Computed values

[DFT (r2SCAN)] amorphous InGaZnO4, O atom (bonded to 2 Ga and 1 Zn; 3.85 Å from the defect) at an O vacancy holding one H (charge -1; as H on metal; the missing O was bonded to 1 In, 1 Ga and 1 Zn; nearest metals Zn at 2.0 Å, In at 2.1 Å, Ga at 2.2 Å, Ga at 2.6 Å and Ga at 2.9 Å) (remark: not checked against measurements; a learned potential made the glass; it may ionize in a larger cell; metals trap two of the electrons, and in HSE06 such forms are almost never as stable as charge +1; without the cell's charged background, about 0.2 eV higher per unit of positive charge; with the core hole its sign may differ): O 1s BE shift (initial state only) vs. mean O BE of the defect-free film = -0.18 eV, defect-induced initial-state shift in the O 1s binding energy of the same atom = -0.07 eV